DFT results

With harmonic transition-state theory on rev-vdW-DF2, we obtain for CH$_{3}$C(CH$_{2}$)CH$_{3}$* → CH$_{3}$C(CH$_{2}$)CH$_{2}$* + H* on Al/Cu-terminated η2-CuAl(001) (axes b < c < a) (remark: this method missed its lab check on barriers) a log10 k$_{fwd}$ (s⁻¹) at 200 °C of 2.0, a log10 k$_{fwd}$ (s⁻¹) at 300 °C of 4.1, a log10 k$_{fwd}$ (s⁻¹) at 400 °C of 5.6, a base-10 logarithm of the per-site reverse rate constant in s⁻¹ at 300 °C and unit coverages of 2.6 and a log10 of the fraction of gas-phase collisions with the surface that lead to reaction at 300 °C of -3.9. Calculations on vacancy-assisted tin migration in hexagonal Si2 Ta1 [No. 180] (Si sublattice, paired with V_Si, rich limits at the elemental references or the onset of spontaneous vacancy formation, other compounds not considered) with optB86b-vdW on r²SCAN geometries (remark: the same calculation in r2SCAN missed its lab check; diffusion in real samples may be far faster) yield a Q with thermal equilibrium vacancies (Ta-rich limit) of 1.80 eV and a Q with thermal equilibrium vacancies (Si-rich limit) of 2.48 eV. With RPBE on rescaled rev-vdW-DF2 geometries, we obtain for a substitutional Rh impurity at a lattice site 4.2 Å beneath the (0001) surface of Ru (remark: the same calculation in rev-vdW-DF2 missed its lab check on pure metals) a Rh_Ru defect formation energy with chemical potentials from solid Rh and solid Ru of -0.04 eV. Calculations on rhenium replacing bismuth in rhombohedral Bi$_{2}$Te$_{3}$ with r²SCAN+rVV10 with HSE06 band edges (remark: this method missed its lab check) yield a most positive thermodynamically stable charge state of 1 e and a lowest charge state that is stable of 0.00 e.